First-principles data

Q: What does HSE give for CdMg3S3Se3Zn2 [Cm, No. 8]?
A: The volume is 23.8 Å³ per atom.